Calculated properties

With r2SCAN with a full core hole, we obtain for an O atom (neighbours In at 2.06 Å (which has 4 O), In at 2.20 Å (6 O), In at 2.20 Å (6 O), In at 2.42 Å (5 O); 2.83 Å from the defect) at an O vacancy (charge 0; the missing O was bonded to 2 In and 1 Ga; nearest metals Ga at 1.8 Å, In at 2.1 Å, In at 2.6 Å, In at 3.1 Å and In at 3.2 Å) in amorphous oxide with a metal composition of In:Ga:Zn = 10:1:1 (1 eV broadening applied, energy calibrant: measured ZnO peak) (remark: not checked against measurements; a learned potential made the glass; it may ionize in a larger cell) an absolute height of the 1st of 3 peaks in the oxygen K-edge absorption spectrum of 1.26 Mb, an O K-edge XANES peak height (absolute cross section, 2nd of 3 peaks) of 0.57 Mb and an O K-edge NEXAFS cross section at the 3rd of 3 maxima of 0.50 Mb. Calculations on the asymmetric 12.7° tilt grain boundary about [110], (-6 6 7)/(-7 7 5) in CsCl-type RuAl with r2SCAN meta-GGA yield a r_max of the interstitial voids (to the nearest nucleus) of 2.10 Å. Calculations on interstitial Ti in beta-silicon nitride (lowest-energy configuration for each charge state) with r2SCAN meta-GGA (remark: the supercell may bias an open shell's anisotropy; not checked against measurements) yield a strain derivative of the defect formation energy, dE_f/dε, for biaxial tension in the (001) plane, q = +2, EF at the VBM of -108 meV/% and a ∂E_form/∂ε for [100] uniaxial loading with free lateral relaxation, tensile strain positive, charge +2, Fermi energy at the VBM of -31 meV/%. Calculations on an O atom (bonded to 1 In, 2 Ga and 1 Zn; 3.28 Å from the defect) at interstitial H (charge -1; as H on metal; nearest metals Zn at 1.6 Å, Ga at 2.0 Å, Zn at 2.2 Å, Zn at 2.8 Å and Ga at 2.9 Å) in amorphous InGaZnO4 generated with a cooling rate of 3 K/ps with LAK on r2SCAN geometries (remark: such values missed their lab check; a learned potential made the glass; usually not the lowest form at this charge) yield a ¹⁷O QCC (C_Q) of -3.42 MHz. Calculations on gaseous WH2⁻ (sextet, anion of: tungsten dihydride) with r2SCAN-D4//ωB97X-D3(BJ) yield a change in electronic energy from sextet to quartet of 0.29 eV. Calculations on an ordered monolayer of the sulfonic acid C12H26O3S (R-SO3H → RSO3* + ½ H2, R = dodecyl) on clean Mo(110) (4.09 molecules/nm², 2 per cell) with rev-vdW-DF2 (remark: this kind of calculation missed its lab check; such changes were mostly too negative) yield a work function difference (coated minus uncoated) of -2.88 eV. With DFT (PBEsol), we obtain for t-phase ZrO2 (space group P42/nmc) (pinned to the (101) surface mesh of the polar phase at +2% biaxial strain, own lowest-energy film orientation) (remark: not checked against measurements) a ⟨ε∞⟩ of 5.54. Calculations on gaseous AuMe3 (name: trimethylgold) with B2GP-PLYP-D3(BJ)//ωB97X-D3(BJ) (remark: not checked against measurements) yield a vertical IE of 8.50 eV, an adiabatic ionization potential of 8.07 eV, an electron affinity (vertical) of 0.86 eV, an AEA of 1.19 eV and a VDE of the anion of 1.49 eV. With optB88-vdW//rev-vdW-DF2, we obtain for NH3 adsorbed on Co(0001) (lateral cell area: 0.85 nm²) (remark: not checked against measurements; at best metastable in rev-vdW-DF2) a mean adsorption energy per adsorbate at 7.1 per nm² (negative values mean binding) of -0.43 eV. With PBE0-D3(BJ)//ωB97X-D3(BJ), we obtain for the gas-phase dissociative electron attachment e⁻ + SiF(OMe) → Si(OMe) + F⁻ (remark: not checked against measurements) a thermodynamic threshold energy at 0 K of 3.08 eV. Calculations on O at a subsurface interstitial site of Si-terminated CoSi2(111) (energetically most favourable site 2.58–5.16 Å into the slab, at 2.0 O atoms per square nanometre) with rev-vdW-DF2 yield a perpendicular height of oxygen measured from the outermost atoms of the clean surface of -3.67 Å, a shortest d(O–Si) of 1.70 Å, a shortest d(O–Co) of 1.88 Å and a q_Bader(O) of -1.54 e. Calculations on polar orthorhombic (Pca21) Hf0.5Zr0.5O2 with La on 12.5% of the cation sites, Ce on 6.25% of the cation sites and compensating vacancies on 3.12% of the O sites (stress-free, one quasi-random Hf13Zr13La4Ce2O62 cell, single domain, axis 1 the long one and 3 along the polarization as counted from fluorite) with r2SCAN+rVV10 (remark: not checked against measurements; the polar phase is strongly distorted) yield a d33 of -1.2 pm/V, a d31 of -0.5 pm/V, a d32 of -1.5 pm/V, a d15 of 2.2 pm/V, a d24 of 6.4 pm/V and a d33,f piezo coefficient of a clamped thin film (c-axis direction) of -1.91 pm/V.